Formula & Space group & Case & Theory & Remark & Result \\
\hline
isolated neutral Xe–Ta atom pair & - & lowest electronic state found, classical scattering, repulsive part of the potential, vs. center-of-mass energy & scalar-relativistic PBE0 & not checked against measurements & transport cross section at 100 eV 6.01 Å²; transport cross section at 300 eV 3.79 Å²; transport cross section at 1000 eV 2.13 Å²; transport cross section at 3000 eV 1.20 Å² \\
wurtzite GaN with Ca on 16.7% of the cation sites and Si on 16.7% of the cation sites & - & stress-free, one quasi-random Ga32Ca8Si8N48 cell, single domain & r²SCAN+rVV10 & this method missed its lab check; functionals disagree widely & piezoelectric modulus d33 4.0 pm/V; effective piezoelectric coefficient d33,f of a clamped film along c 2.56 pm/V \\
interstitial H at the metastable form of the coincidence interface of Al3Sc(111) with N-terminated wurtzite AlN(000-1) & - & most stable interstitial site, one solute atom per 1.16 nm², matched at 4:13 surface cells, rotated by 13.9°, AlN strained by 3.2% and 3.2% & DFT-r2SCAN & not checked against measurements; an idealized interface, with no sites tried inside the AlN; the clean interface may be only metastable & energy change on segregation from an interstitial site in bulk Al3Sc (negative if energetically favourable) -1.23 eV \\
extra Ga atom in H-free amorphous silicon oxycarbide with 9% C & - & average of the lowest-energy sites of the cells & HSE06 on r²SCAN geometries & not checked against measurements; the glass is a bond-switching model & (0/+1) CTL above the VBM 3.91 eV \\
dissociation of adsorbed CH2C(O)CHCHCHCH into adsorbed CH2C(O)CHCCHCH and H on Rh(111) & - & - & RPBE//rev-vdW-DF2 & - & forward barrier E_a,fwd, referenced to the adsorbed reactant 0.58 eV \\
interstitial O2 in a-InGaZnO with In:Ga:Zn = 2:1:1 & - & at a site beside a void where it rests at charge 0 as a triplet O2 molecule, with O bonded to no metal, and O bonded to Zn at 2.38 Å, In at 2.63 Å, Fermi level at the conduction band minimum, against O2 gas & DD-PBE0 & a learned potential made the glass; not checked against measurements, and a related check on crystals missed; without dispersion; one site in one model & E_f (q = 0) 1.28 eV; E_f (q = -1) 0.34 eV; E_f (q = -2) -0.87 eV \\
clean (100) face of silicon with p(2×2)-ordered buckled dimers & - & gain peak (mostly the symmetric C-H stretch of CH3 bonded to C) in the infrared difference spectrum (after less before, reacting groups only, field normal to the surface, 20 cm-1 line width) of the step Hf(NEtMe)4 → Hf(NEtMe)3* + NEtMe*, in-plane cell area of 1.2 nm² & r²SCAN+rVV10 & the product may have lower forms & harmonic wavenumber 3010 1/cm \\
Y-doped wurtzite Al0.67Sc0.33N with Y on 8.33% of cation sites & - & (0001)-oriented film at 0% biaxial strain, single Al28Sc16Y4N48 special quasirandom structure, monodomain & r²SCAN+rVV10 & not checked against measurements & stiffness tensor element c11 277 GPa; stiffness tensor element c12 149 GPa; stiffness tensor element c13 132 GPa; stiffness tensor element c33 195 GPa; stiffness tensor element c44 96 GPa \\
HCl on Si-precovered (16.1 nm⁻²), Si-terminated CoSi2(111) & - & in-plane cell area 1.12 nm² & RPBE//rev-vdW-DF2 & the same calculation in rev-vdW-DF2 missed its lab check on clean surfaces & binding energy to the surface (negative if bound) 0.04 eV; adsorption energy difference from the bare surface (positive if weaker) 0.04 eV \\
the (001) surface of antipolar orthorhombic (Pbca) HfO2 & - & long axis a, with water at a chemical potential of -1.5 eV from a free molecule's energy at 0 K, lowest termination found & r²SCAN+rVV10 & this method missed its lab check & surface energy 1.93 J/m² \\
wurtzite GaN & P63mc & oxygen-lithium pair (O_N–Li_Ga), most favourable atomic arrangement for each defect charge & DFT-HSE06 & not checked against measurements & formation energy change ΔE_form at the VBM for defect charge +1 and a -1.5% hydrostatic change in cell volume 55 meV; formation energy change ΔE_form at the VBM for defect charge +1 and a +1.5% hydrostatic change in cell volume -66 meV; formation energy at -2% (001) biaxial strain relative to the unstrained crystal, charge state +1, Fermi level at the valence band maximum 186 meV; formation energy at +2% (001) biaxial strain relative to the unstrained crystal, charge state +1, Fermi level at the valence band maximum -134 meV; change in defect formation energy at -1% strain under uniaxial stress along [100] for charge state +1, most favorable orientation, Fermi level at the VBM 41 meV; change in defect formation energy at +1% strain under uniaxial stress along [100] for charge state +1, most favorable orientation, Fermi level at the VBM -26 meV \\
α-cristobalite SiO2 (101) with silanol number α_OH = 4.9 nm⁻² (single silanols) & - & Ta atom (bonded to 5 Cl, and to O of the surface) of intact adsorbed TaCl5, at a coverage of 0.61/nm² & r²SCAN on r²SCAN+rVV10 geometries & - & ground-state Bader charge of Ta 2.56 e; final-state Bader charge of Ta, including the core-hole charge 2.28 e; Bader electrons gained by the adsorbate upon core-hole creation (overestimates the charge transfer) 0.14 \\
organosilicate glass (SiCOH) with one methyl group to three Si (modelled as Si30C10O55H30) & - & one Kr atom, at one cell's bottleneck, centred 1.52 Å from the nearest atom of the undisturbed glass, closest contact Kr to H 2.78 Å, at the transition state & r²SCAN+rVV10 & the glass is a bond-switching model & harmonic vibrational frequency of the guest's highest mode with the glass atoms frozen 100 1/cm; 2nd highest harmonic frequency from the guest-only partial Hessian 40 1/cm \\
an isolated pair of neutral C and I atoms & - & lowest electronic state found, relative to the separate atoms & scalar-relativistic LDA & not checked against measurements & E_int at R = 0.2 Å 6037.3 eV; E_int at R = 0.25 Å 3748.2 eV; E_int at R = 0.3 Å 2465.8 eV; E_int at R = 0.35 Å 1713.7 eV; E_int at R = 0.4 Å 1242.0 eV; E_int at R = 0.45 Å 919.7 eV \\
gas-phase reaction Hf(N(CH3)2)3Cp + Si(NH2)4 → Hf(NHSi(NH2)3)(N(CH3)2)3 + CpH & - & second reactant: a molecular model of an amino group; surface modeled: silicon nitride & ωB97X-D3(BJ) & the new group bends back onto the metal, which a surface may not allow & newly formed Hf–N bond distance in product 1 2.11 angstrom; Mayer bond index for the Hf-N bond formed in the first product 0.91; Hirshfeld charge of Hf in the first product 0.68 e \\
isolated neutral Mg–Al atom pair & - & for the lowest-energy unrestricted determinant found & scalar-relativistic r²SCAN & - & number of excess majority-spin electrons at a distance of 1.4 Å 3; number of excess majority-spin electrons at a distance of 1.5 Å 3; number of excess majority-spin electrons at a distance of 1.6 Å 3; number of excess majority-spin electrons at a distance of 1.8 Å 3; number of excess majority-spin electrons at a distance of 2 Å 3; number of excess majority-spin electrons at a distance of 2.2 Å 1 \\
HCN adsorbed on Si/Ti-terminated C54-TiSi2(131) (axes a < b < c) & - & - & detailed balance with unit sticking on r²SCAN+rVV10//rev-vdW-DF2 & the same calculation in rev-vdW-DF2 missed its lab check on binding energies; the surface itself rearranges & log10 of the desorption rate constant in s⁻¹ at 200 °C -5.7; log10 of the desorption rate constant in s⁻¹ at 300 °C -1.8; log10 of the desorption rate constant in s⁻¹ at 400 °C 1.0 \\
AlSc & Pm-3m & complex of one Sc atom on an Al site and one Al vacancy & RPBE & not checked against measurements & binding energy (energy cost of separating the pair) for Al vacancy and Sc on Al's site -0.02 eV \\
one Zr atom on free-standing pristine monolayer 1H-WS2 & - & at the transition state for passing through & r²SCAN+rVV10 & - & magnitude of z relative to the sheet midplane 0.79 angstrom; electrons lost by Zr according to Bader charge analysis 1.60 e; local magnetic moment on the Zr atom from Hirshfeld partitioning 0.10 μ_B; spin moment of the whole cell (N↑ − N↓) 0 μ_B; shortest Zr–S interatomic distance 2.34 angstrom; shortest Zr–W interatomic distance 2.55 angstrom \\
bare Cu(111) & - & ordered monolayer of the phosphonic acid C6H2F5O3P (R-PO(OH)2 → RPO3H* + ½ H2, R = pentafluorophenyl), 3.64 molecules per nm², 2 per cell & rev-vdW-DF2 & this kind of calculation missed its lab check & molecular layer thickness, taken as the vertical distance from the uncoated surface's top atom to the layer's top atom, H not counted 8.1 angstrom \\
W(110) (clean surface) & - & full inhibitor layer of methanethiol (bound by MeSH → CH3S* + ½ H2), 1.48 nm² supercell, coverage of 8.1 molecules/nm² & r²SCAN+rVV10 & its electronic state is in doubt & diameter of the largest gap after removing the most weakly bound molecule 1.8 angstrom; projected vdW area of the molecules per unit surface area, overlaps counted once 0.99; maximum pinhole diameter 0.6 angstrom; mean molecular height above the surface, measured to the topmost atom 4.1 angstrom \\
a-Al2O3/ML-WSe2 & - & O atom (bonded to 1 H at 0.96 Å and 1 Al at 1.76 Å with an angle of 114°; 1.1 Å into the amorphous Al2O3 from the interface) in a stack & HSE06 ΔSCF on HSE06+D3(BJ) geometries & atoms' shifts narrowly missed their lab check; one small model of the interface & ΔE_B(O 1s) referenced to the average line position inside the a-Al2O3 layer -0.27 eV \\
reaction Ru(PhEt)(chd)(g) → Ru(s) + PhEt(g) + C6H6(g) + H2(g) & - & PhEt: ethylbenzene, chd: 1,3-cyclohexadiene & optB88-vdW//rev-vdW-DF2 & this method missed its lab check, putting depositions too far uphill & ZPE-uncorrected reaction energy (electronic energies only) -1.11 eV; Δ_rG at 200 °C, p_i = 1 bar for every gas -2.79 eV; Δ_rG at 300 °C, p_i = 1 bar for every gas -3.09 eV; Δ_rG at 400 °C, p_i = 1 bar for every gas -3.39 eV \\
O interstitial near the amorphous Al2O3/amorphous InGa3Zn2O8 interface & - & 2.9 Å from interface 2 in a-Al2O3, bonded to 4 Al for q = +2 and to 3 Al for q = -2 & TASK & one site in one model; one charge is only metastable; the glass itself may hold the carrier; the same calculation in HSE06 missed its lab check & Fermi level above the amorphous InGa3Zn2O8 VBM at which charge states +1 and 0 have equal formation energy -0.60 eV \\